Pb3HgTe4 in P-1, C2/m order by r²SCAN (remark: doubtful: this method may have relaxed the cell to another structure than the given one) → volume 34.9 Å³/atom
V₄Co₄Zn₃Cu in I4mm by SevenNet-0 (machine-learned potential) → shear modulus (Hill average) 39.50 GPa, Young's modulus (Hill average) 110.1 GPa, elastic constant C11 264.8 GPa, elastic constant C12 122.6 GPa, elastic constant C13 139.5 GPa, elastic constant C33 229.3 GPa
K2LiScBr6 in P4/mbm by GGA-PBEsol → volume 29.3 Å³/atom
Ca₃Au₂AgTl₃ in P6̄2m, (0001) plane strained biaxially by +1.5% by r²SCAN → lattice constant a 8.258 Å, lattice constant c 3.804 Å, density 9.130 g/cm³, mean distance to the nearest neighbour 3.033 Å, shortest distance from Ca to its first shell of neighbours 3.158 Å, longest distance from Ca to its first shell of neighbours 3.804 Å